Compound, System, Functional, Remark, Result
"W (110), bare", "reaction Hf(NO3)4 → HfN4O12* (with its ring open) at a full inhibitor layer of aniline (bound by aniline → C6H6N* + ½ H2; 2.7 per nm²), less one molecule per cell,, 1.48 nm² cell", r2SCAN+rVV10, not checked against measurements; other bonds change too, ΔEr for forming the adsorbed products from the non-interacting reactants -9.59 eV
amorphous SiO2 with 4.1 OH per nm², "reaction O-[C5H10F3Si]* + Ru(EtCp)2 → O-Ru(EtCp)* + [C5H10F3Si]EtCp (Ru(EtCp)2 = bis(ethylcyclopentadienyl)ruthenium) at a full inhibitor layer of (dimethylamino)dimethyl(3,3,3-trifluoropropyl)silane (bound by SiMe2(C2H4CF3)(NMe2) + H* → SiC5H10F3* + C2H7N; 2.1 per nm²), less one molecule per cell,, 1.45 nm² cell, gas at 10 Pa", transition-state theory on r2SCAN+rVV10, not checked against measurements; a higher saddle may lie on the way; an unconfirmed saddle; one patch of a glass that a learned potential made; the separated products may be too high; the slab has a lower form; with estimated vibrations, "log10 of the net turnover frequency in s⁻¹ at 150 °C, neglecting competing reactions -36.7; log10 of the net turnover frequency in s⁻¹ at 250 °C, neglecting competing reactions -30.3; log10 of the net turnover frequency in s⁻¹ at 350 °C, neglecting competing reactions -26.0"